We ran r2SCAN+rVV10 on Al2KNaS2Te2 (C2/c) and found that its density is 3.12 g/cm³, its energy above competing phases is 40 meV/atom and its cohesive energy is 3.73 eV/atom. When LaAuPb3 (I4mm) is calculated with r2SCAN, the density is 10.54 g/cm³, the energy above competing phases is 240 meV/atom, the cohesive energy is 3.45 eV/atom and the states at Fermi level is 0.36 per eV per atom. When Cu4HfTe4 (I-42m) is calculated with r2SCAN+rVV10, the density is 7.19 g/cm³, the energy above competing phases is 54 meV/atom and the cohesive energy is 4.02 eV/atom. We ran r2SCAN+U+rVV10 on Al2Cu7O10 (P-1) and found that its density is 5.71 g/cm³ and its energy above competing phases is 49 meV/atom. We ran PBEsol on Nd2YSbO7 (C2221) and found that its density is 6.49 g/cm³ and its energy above competing phases is 36 meV/atom. When BBi2Mn4 (I4/mcm) is calculated with r2SCAN, the density is 8.80 g/cm³, the energy above competing phases is 158 meV/atom, the cohesive energy is 3.38 eV/atom and the states at Fermi level is 0.55 per eV per atom. We ran r2SCAN on N40Y17Zr20 (R-3m) and found that its density is 6.14 g/cm³, its energy above competing phases is 53 meV/atom, its cohesive energy is 6.77 eV/atom and its states at Fermi level is 0.15 per eV per atom. When Co3Mo4 (P6/mmm) is calculated with r2SCAN, the density is 9.89 g/cm³, the energy above competing phases is 121 meV/atom, the cohesive energy is 5.12 eV/atom and the states at Fermi level is 0.72 per eV per atom. We ran r2SCAN on AlCo3Nb2 (P6_3/mmc) and found that its density is 7.84 g/cm³, its energy above competing phases is 122 meV/atom, its cohesive energy is 5.33 eV/atom and its states at Fermi level is 0.94 per eV per atom. When FeSiP6 (C2/m) is calculated with r2SCAN, the density is 3.65 g/cm³, the energy above competing phases is 55 meV/atom and the cohesive energy is 3.94 eV/atom. When CoGe4Ni3Zr4 (P-43m) is calculated with r2SCAN, the density is 7.32 g/cm³, the energy above competing phases is 43 meV/atom, the cohesive energy is 5.52 eV/atom and the states at Fermi level is 0.27 per eV per atom. When AgHf4Pd3S24Ti8 (P-31m) is calculated with r2SCAN, the density is 4.89 g/cm³, the energy above competing phases is 40 meV/atom, the cohesive energy is 5.15 eV/atom and the states at Fermi level is 0.26 per eV per atom. We ran r2SCAN on Hf6RhGa2 (P-62m) and found that its density is 12.35 g/cm³, its energy above competing phases is 23 meV/atom, its cohesive energy is 5.98 eV/atom and its states at Fermi level is 0.97 per eV per atom. We ran r2SCAN+D4 on Ac7O8Te2 (I4/mmm) and found that its density is 7.72 g/cm³, its energy above competing phases is 115 meV/atom and its states at Fermi level is 0.21 per eV per atom. We ran r2SCAN on Ir18Mo16Ru19Zn27 (P-4m2) and found that its density is 12.80 g/cm³, its energy above competing phases is 116 meV/atom, its cohesive energy is 4.85 eV/atom and its states at Fermi level is 0.51 per eV per atom. When As4Co4Fe (I4/m) is calculated with r2SCAN, the density is 7.38 g/cm³, the energy above competing phases is 136 meV/atom, the cohesive energy is 3.99 eV/atom and the states at Fermi level is 0.15 per eV per atom. We ran r2SCAN on Ni2SnY5 (I4/mcm) and found that its density is 5.73 g/cm³, its energy above competing phases is 34 meV/atom, its cohesive energy is 4.60 eV/atom and its states at Fermi level is 0.91 per eV per atom. When La3Li3Sb4 (I-43d) is calculated with r2SCAN, the density is 6.02 g/cm³, the energy above competing phases is 190 meV/atom and the cohesive energy is 3.72 eV/atom. We ran r2SCAN on AlCoGa4Ti (P4/mmm) and found that its density is 6.56 g/cm³, its energy above competing phases is 45 meV/atom, its cohesive energy is 3.82 eV/atom and its states at Fermi level is 0.35 per eV per atom. We ran r2SCAN on AuCsCu5P2 (P4/mmm) and found that its density is 7.15 g/cm³, its energy above competing phases is 84 meV/atom, its cohesive energy is 3.53 eV/atom and its states at Fermi level is 0.37 per eV per atom. We ran r2SCAN on Rh2SiY (P6_3/mmc) and found that its density is 8.10 g/cm³, its energy above competing phases is 21 meV/atom, its cohesive energy is 5.98 eV/atom and its states at Fermi level is 0.34 per eV per atom. We ran r2SCAN on AlLiMgS4Zn (I-4) and found that its density is 2.56 g/cm³, its energy above competing phases is 12 meV/atom and its cohesive energy is 3.90 eV/atom. When BiLi2O6Ta (Pc) is calculated with r2SCAN+rVV10, the density is 7.61 g/cm³, the energy above competing phases is 23 meV/atom and the cohesive energy is 5.27 eV/atom. When Li7NbO6 (R3) is calculated with r2SCAN, the density is 3.08 g/cm³, the energy above competing phases is 39 meV/atom and the cohesive energy is 4.79 eV/atom.